We ran harmonic transition-state theory on optB88-vdW//rev-vdW-DF2 on the reaction MoOCl4* → MoCl4* + O* on Mo(321) precovered with 10.8 NH per nm² (1.11 nm² cell) (remark: the same calculation in rev-vdW-DF2 missed its lab check on clean surfaces' barriers; the layer rearranges into a higher form than its reference, and a lower one may exist; only an estimate, as no saddle converged; may be too fast, as any rise to the separated fragments isn't counted) and found that its log10 of the reaction probability per collision from the gas (300 °C, if the layer doesn't block it) is 0.0.
When the reaction Si-N + HCl → Si-Cl + H-N of one molecule with one Si-N bond in amorphous-phase Si2N2O (single bond of length 1.72 Å chosen for a low saddle-point energy, nearest neighbours 1 O and 3 N for the attacked Si and 3 Si for the leaving N, angles to the bond at the latter 87° and 122°) is calculated with PBE0-D3(BJ) on r²SCAN+rVV10 geometries (remark: a learned potential made the glass; the highest of 2 saddles; the attacked bond doesn't fully break), the computed gap of the cell at Γ (at the transition state) is 4.96 eV.
When gaseous PH2Et (name: ethylphosphine) is calculated with G0W0@ωB97X-D3(BJ)//ωB97X-D3(BJ), the binding energy of occupied level 7 (counted from the highest, with levels of like energy grouped) is 15.9 eV and the binding energy of occupied level 8 (counted from the highest, with levels of like energy grouped) is 19.3 eV.
We ran DD-r²SCAN on the (Y_Hf + Cu_i) complex in monoclinic HfO2 in P2_1/c (most stable configuration of each charge state) (remark: not checked against measurements) and found that its transition level above valence band (+1/0) is 3.31 eV, its pressure coefficient of the transition level's height above the valence band (+1/0) is -17 meV/GPa and its pressure coefficient of the transition level's depth below the conduction band (+1/0) is 24 meV/GPa.
When an O atom (bonded to 4 Zn; 3.87 Å from the defect) at interstitial H (charge -1; as a hydroxyl; nearest metals Zn at 2.4 Å, Zn at 2.5 Å, Zn at 2.5 Å, Zn at 2.8 Å and Zn at 3.1 Å) in non-crystalline Ga-Zn oxide of metal composition Ga:Zn = 1:5 is calculated with r2SCAN (remark: such values missed their lab check; a learned potential made the glass; it may ionize in a larger cell; metals trap two of the electrons, and in HSE06 such forms are almost never as stable as charge +1), the quadrupole coupling C_Q of ¹⁷O is -1.69 MHz and the field-gradient asymmetry η is 0.51.
When vanadium on the lanthanum site in A-La2O3 (charge +2, atom: O with 1 V at 1.74 Å and 3 La at 2.48 Å, 1.7 Å from the defect) is calculated with r2SCAN, the Bader charge of O (ground state) is -1.17 e and the change in the Bader charge of O (from the perfect crystal) is 0.19 e.
When Sc on Mg's site next to a vacancy of O in MgO in Fm-3m (charge 0, spin 1/2, about C2v symmetry, nucleus: Sc with 5 O at 2.13 to 2.25 Å, part of the defect and with the most spin) is calculated with HSE06, the net spin on the atom (in its Voronoi cell) is 0.668 electrons, the net s spin on the atom (in its PAW sphere) is 0.009 electrons, the net p spin on the atom (in its PAW sphere) is 0.014 electrons and the net d spin on the atom (in its PAW sphere) is 0.611 electrons.
We ran HISS on S_Zn in zinc-blende ZnS (total magnetic moment 0 μB for q = +2 and 1 μB for q = +1) (remark: the spin is unsure) and found that its mass-weighted displacement ΔQ between the charge states (+2/+1) is 4.97 amu^½ Å and its largest displacement of an atom between the charge states (+2/+1) is 0.41 Å.
We ran r²SCAN ΔSCF on r²SCAN+rVV10 geometries on a C atom (bonded to 2 H and 2 C; one of 2 alike) of intact adsorbed Ru(EtCp)2 on bare Rh(111) surface (1.01 nm⁻² coverage) (remark: not checked against measurements; partly dissociated, with a bond stretched by over 18%) and found that its core-level C 1s binding-energy shift (relative to C bonded to 2 H and 2 C in gaseous Ru(EtCp)2, after adding the adsorbate-free surface's work function) is -0.47 eV, its initial-state part of the C 1s shift (relative to C bonded to 2 H and 2 C in gaseous Ru(EtCp)2, after adding the adsorbate-free surface's work function) is 1.56 eV and its final-state (screening) part of the C 1s shift (relative to C bonded to 2 H and 2 C in gaseous Ru(EtCp)2, after adding the adsorbate-free surface's work function) is -2.03 eV.
We ran r²SCAN ΔSCF on r²SCAN+rVV10 geometries on a C atom (in C5H5F3O2; bonded to H and 2 C) of reacted trifluoroacetylacetone (enol) (turned into C6H8F3O2 (with CH3 from the slab, on Si)) on α-cristobalite SiO2(101) slab terminated by 2.4 Me3SiO and 2.4 OH groups per nm² of surface (0.61 nm⁻² coverage) (remark: its lab check passed, but had no case like this; one of several forms of this termination; other products may be lower) and found that its core-level C 1s binding energy (from the vacuum level of the adsorbate-free surface, calibrated to one measured line) is 288.98 eV.
When Mn on Ga's site next to interstitial F in wurtzite GaN in P63mc (charge +2, spin 1/2, about Cs symmetry, nucleus: N with 1 Mn at 1.56 Å and 1 Ga at 2.03 Å, 1.56 Å from the atom with the most spin) is calculated with HSE06 (remark: may be spin-contaminated), the net p spin on the atom (in its PAW sphere) is -0.403 electrons.
We ran r2SCAN on an O atom (bonded to 3 In; 3.70 Å from the defect) at interstitial H (charge -1; as a hydroxyl; nearest metals In at 2.4 Å, In at 2.5 Å, Zn at 2.6 Å, Zn at 2.8 Å and In at 3.0 Å) in amorphous In-Zn oxide (In:Zn = 1:3) (remark: not checked against measurements; a learned potential made the glass; it may ionize in a larger cell; metals trap two of the electrons, and in HSE06 such forms are almost never as stable as charge +1; without the cell's charged background, about 0.2 eV higher per unit of positive charge; with the core hole its sign may differ) and found that its initial-state O 1s binding-energy shift (relative to its element's mean in the defect-free film) is -0.74 eV and its initial-state O 1s binding-energy shift (relative to the same atom without the defect) is 0.06 eV.